Calculations on tetragonal TaMn3Rh4 (space group P4/mmm) with r2SCAN meta-GGA yield an imaginary part of the dielectric constant due to interband transitions at 3 eV of 21 and an imaginary part of the dielectric constant due to interband transitions at 5 eV of 11.
With r2SCAN meta-GGA, we obtain for orthorhombic Pt4B (space group Ccce) an imaginary part of the dielectric constant due to interband transitions at 0.5 eV of 73, an imaginary part of the dielectric constant due to interband transitions at 0.75 eV of 44, an imaginary part of the dielectric constant due to interband transitions at 1 eV of 31, an imaginary part of the dielectric constant due to interband transitions at 1.25 eV of 24, an imaginary part of the dielectric constant due to interband transitions at 1.5 eV of 19 and an imaginary part of the dielectric constant due to interband transitions at 2 eV of 16.
With r2SCAN meta-GGA, we obtain for Mg4Pt5Ga (space group P4/mmm) an imaginary part of the dielectric constant due to interband transitions at 3 eV of 11 and an imaginary part of the dielectric constant due to interband transitions at 5 eV of 5.5.
Calculations on Ti2CoGa3 (space group P63/mmc) with r2SCAN meta-GGA yield an imaginary part of the dielectric constant due to interband transitions at 0.5 eV of 38, an imaginary part of the dielectric constant due to interband transitions at 0.75 eV of 50, an imaginary part of the dielectric constant due to interband transitions at 1 eV of 40, an imaginary part of the dielectric constant due to interband transitions at 1.25 eV of 27, an imaginary part of the dielectric constant due to interband transitions at 1.5 eV of 23 and an imaginary part of the dielectric constant due to interband transitions at 2 eV of 24.
Calculations on orthorhombic TiTa2Si (space group Cmcm) with r2SCAN meta-GGA yield an imaginary part of the dielectric constant due to interband transitions at 3 eV of 16 and an imaginary part of the dielectric constant due to interband transitions at 5 eV of 11.
With r2SCAN meta-GGA, we obtain for NbVW2 (space group F-43m) an imaginary part of the dielectric constant due to interband transitions at 3 eV of 20 and an imaginary part of the dielectric constant due to interband transitions at 5 eV of 21.
Calculations on hexagonal SrNiSb (space group P6_3/mmc) with r²SCAN+rVV10 yield an imaginary part of the dielectric constant due to interband transitions at 3 eV of 3.8 and an imaginary part of the dielectric constant due to interband transitions at 5 eV of 4.5.
With r2SCAN meta-GGA, we obtain for CaPdZnAl (space group R3m) an imaginary part of the dielectric constant due to interband transitions at 3 eV of 3.5 and an imaginary part of the dielectric constant due to interband transitions at 5 eV of 5.2.
Calculations on orthorhombic Cr5Pt3 (space group Cmmm) with r2SCAN meta-GGA yield an imaginary part of the dielectric constant due to interband transitions at 0.5 eV of 42, an imaginary part of the dielectric constant due to interband transitions at 0.75 eV of 42, an imaginary part of the dielectric constant due to interband transitions at 1 eV of 41, an imaginary part of the dielectric constant due to interband transitions at 1.25 eV of 34, an imaginary part of the dielectric constant due to interband transitions at 1.5 eV of 27 and an imaginary part of the dielectric constant due to interband transitions at 2 eV of 22.
With r²SCAN+rVV10, we obtain for DySb (space group Fm-3m) an imaginary part of the dielectric constant due to interband transitions at 0.5 eV of 3.3, an imaginary part of the dielectric constant due to interband transitions at 0.75 eV of 1.8, an imaginary part of the dielectric constant due to interband transitions at 1 eV of 12, an imaginary part of the dielectric constant due to interband transitions at 1.25 eV of 15, an imaginary part of the dielectric constant due to interband transitions at 1.5 eV of 13 and an imaginary part of the dielectric constant due to interband transitions at 2 eV of 12.
Calculations on tetragonal Pd5Sn7 (space group I4mm) with r2SCAN meta-GGA yield an imaginary part of the dielectric constant due to interband transitions at 3 eV of 12 and an imaginary part of the dielectric constant due to interband transitions at 5 eV of 7.5.
With r2SCAN meta-GGA, we obtain for rhombohedral SrY2Rh9 (space group R-3m) an imaginary part of the dielectric constant due to interband transitions at 0.5 eV of 96, an imaginary part of the dielectric constant due to interband transitions at 0.75 eV of 70, an imaginary part of the dielectric constant due to interband transitions at 1 eV of 55, an imaginary part of the dielectric constant due to interband transitions at 1.25 eV of 48, an imaginary part of the dielectric constant due to interband transitions at 1.5 eV of 41 and an imaginary part of the dielectric constant due to interband transitions at 2 eV of 28.
With r2SCAN meta-GGA, we obtain for cubic MgPdAgZn (space group F-43m) an imaginary part of the dielectric constant due to interband transitions at 0.5 eV of 31, an imaginary part of the dielectric constant due to interband transitions at 0.75 eV of 7.2, an imaginary part of the dielectric constant due to interband transitions at 1 eV of 3.3, an imaginary part of the dielectric constant due to interband transitions at 1.25 eV of 1.9, an imaginary part of the dielectric constant due to interband transitions at 1.5 eV of 1.1 and an imaginary part of the dielectric constant due to interband transitions at 2 eV of 0.55.
With r2SCAN meta-GGA, we obtain for monoclinic Nb4Ru (space group C2/m) an imaginary part of the dielectric constant due to interband transitions at 0.5 eV of 113, an imaginary part of the dielectric constant due to interband transitions at 0.75 eV of 83, an imaginary part of the dielectric constant due to interband transitions at 1 eV of 70, an imaginary part of the dielectric constant due to interband transitions at 1.25 eV of 51, an imaginary part of the dielectric constant due to interband transitions at 1.5 eV of 37 and an imaginary part of the dielectric constant due to interband transitions at 2 eV of 28.
With r2SCAN meta-GGA, we obtain for Sc2Ir (space group Fd-3m) an imaginary part of the dielectric constant due to interband transitions at 0.5 eV of 68, an imaginary part of the dielectric constant due to interband transitions at 0.75 eV of 34, an imaginary part of the dielectric constant due to interband transitions at 1 eV of 47, an imaginary part of the dielectric constant due to interband transitions at 1.25 eV of 36, an imaginary part of the dielectric constant due to interband transitions at 1.5 eV of 27 and an imaginary part of the dielectric constant due to interband transitions at 2 eV of 25.
With r2SCAN meta-GGA, we obtain for WMo5 (space group C2/m) an imaginary part of the dielectric constant due to interband transitions at 0.5 eV of 16, an imaginary part of the dielectric constant due to interband transitions at 0.75 eV of 20, an imaginary part of the dielectric constant due to interband transitions at 1 eV of 20, an imaginary part of the dielectric constant due to interband transitions at 1.25 eV of 18, an imaginary part of the dielectric constant due to interband transitions at 1.5 eV of 21 and an imaginary part of the dielectric constant due to interband transitions at 2 eV of 30.